[r2SCAN] Hf5Nb2C6O2 in R-3m, No. 166: incompressibility = 138 GPa
[r2SCAN] CoPd5 in Cmmm, No. 65: incompressibility = 180 GPa
[r2SCAN] HfVB4 in Immm, No. 71: incompressibility = 250 GPa
[r2SCAN+U] CaTiV2O7 in Pnma, No. 62: incompressibility = 55 GPa
[r2SCAN] SrPt3O6 in Immm, No. 71: incompressibility = 189 GPa
[r2SCAN] Ru3Pt2 in R3m, No. 160: incompressibility = 301 GPa
[r2SCAN] CaFeO4 in I41/amd, No. 141: incompressibility = 76 GPa
[r2SCAN+rVV10] In4Nb3O6 in P21/m, No. 11: incompressibility = 89 GPa
[PBEsol] V3C2 in Cmcm, No. 63: incompressibility = 297 GPa
[r2SCAN] CsTa3O6 in P63/mcm, No. 193: incompressibility = 83 GPa
[r2SCAN] TiSbTe in P4/nmm, No. 129: incompressibility = 73 GPa
[r2SCAN] Si25C23 in P3m1, No. 156: incompressibility = 216 GPa
[r2SCAN+rVV10] Zn2PCl in I-42d, No. 122: incompressibility = 51 GPa
[r2SCAN+rVV10] Li2ZnSiSe4 in Pmn21, No. 31: incompressibility = 42 GPa
[r2SCAN] ThAl4C4 in P-3m1, No. 164: incompressibility = 154 GPa
[r2SCAN] ErBeAl in P63mc: incompressibility = 82 GPa
[r2SCAN] K2NaSbO4 in P2/c: incompressibility = 63 GPa
[r2SCAN] K3TiS3 in Cmce: incompressibility = 24 GPa
[r2SCAN] Pa2SnO6 in Cmcm, No. 63: incompressibility = 51 GPa
[r2SCAN+U] FeAl5B3As8O32(AsO4) in C2, No. 5: incompressibility = 48 GPa
[r2SCAN] V3O4 in Fd-3m, No. 227: incompressibility = 201 GPa
[r2SCAN] RbK3Li12Nb16O32 in P-3m1, No. 164: incompressibility = 162 GPa
[r2SCAN] MoPt3 in C2/m, No. 12: incompressibility = 287 GPa
[r2SCAN] SrLaAlGeO6 in F-43m, No. 216: incompressibility = 203 GPa